{"formula": "bixbyite In2O3", "sg": "Ia-3", "case": "Mg on In's site next to Sn on In's site, in its lowest form at each charge", "xc": "DD-r²SCAN", "remark": "not checked against measurements", "relaxation volume in charge state 0 [Å^3]": -6.4, "minimum dE_f/dε over defect orientations for biaxial tensile strain in the (001) plane, charge state 0 [meV/%]": 73, "upper bound over defect orientations of the formation energy change per unit tensile biaxial strain in the (001) plane, defect charge 0 [meV/%]": 75, "lowest slope of formation energy vs. tensile strain among defect orientations, uniaxial stress along [110], charge 0 [meV/%]": 10, "rate of change of the formation energy with uniaxial-stress tensile strain along [110], q = 0, highest value over orientations [meV/%]": 41}
{"formula": "VSi2", "sg": "P6_222, hexagonal", "case": "C_{i} center, minimum-energy position, 4 Si and 4 V around C, diamond as the C reservoir", "xc": "r²SCAN+rVV10 on rescaled r²SCAN geometries", "remark": "not checked against measurements", "E_sol (no ZPE) [eV]": 2.75}
{"formula": "reaction Hf(CH3)(NH2)Cp2* + H* → Hf(NH2)Cp2* + CH4* on Hf/N-terminated HfN(100)", "xc": "optB88-vdW//rev-vdW-DF2", "remark": "the same calculation in rev-vdW-DF2 missed its lab check", "ETS − EIS, with the reactants adsorbed separately as the initial state [eV]": 1.89}
{"formula": "MgZnO2 (Pmc21) with Al replacing 12.5% of the Zn atoms, i.e. 2.6×10²¹ Al atoms per cm³", "case": "ordered alloy, neutral dopants in a periodic supercell, undoped r2SCAN lattice parameters, without SOC", "xc": "LAK on r²SCAN geometries", "remark": "not checked against measurements", "rms electron–impurity matrix element times supercell volume at momentum transfer 0.96 Å⁻¹, 1.88 eV from the band edge [eV Å³]": 21}
{"formula": "alpha-AlF3 (01-12), 6-fold coordinated site", "case": "reaction AlCl2* + F* + SiCl4(g) → AlCl3* + SiFCl3(g) at a top Al atom (originally bonded to 6 F), lateral cell area of 1.92 nm²", "xc": "RPBE//r²SCAN+rVV10", "remark": "not checked against measurements; a state may be metastable", "ΔE_uptake of the ligand [eV]": 0.58}
{"formula": "W", "sg": "Im-3m, cubic", "case": "step edge parallel to [010] between (100) terraces, vicinal model: unreconstructed (501), single-height steps, terrace width = 7.9 Å", "xc": "r²SCAN+rVV10 on rescaled PBEsol geometries", "remark": "this method missed its lab check; the unreconstructed terrace may be unstable against steps", "step energy per repeat unit along the edge [meV]": -125, "E_step per unit length [meV/Å]": -39.4}
{"formula": "polar orthorhombic (Pca21) Hf0.5Zr0.5O2 with Sr on 3.12% of the cation sites and compensating vacancies on 1.56% of the O sites", "case": "(001) film at +2% biaxial strain, one quasi-random Zr16Hf15SrO63 cell, uniform polarization reversal with oxygen crossing the cation planes, through Pbcm", "xc": "r²SCAN+rVV10", "remark": "this method missed its lab check; real films switch at far lower fields", "Ec,int from the path's maximum slope, forward direction [MV/cm]": 16.0, "intrinsic coercive field for backward switching, from the steepest slope of the energy path [MV/cm]": 16.0}
{"formula": "reaction Ni(acac)2* → Ni(CH3C(O)CHC(CH2)O)(acac)* + H* on Al-terminated NiAl(100)", "case": "acac: acetylacetonate", "xc": "RPBE//rev-vdW-DF2", "ETS − EIS, with the adsorbed reactant as initial state [eV]": 0.92, "energy of the activated complex relative to the reactant in the gas phase [eV]": -2.85}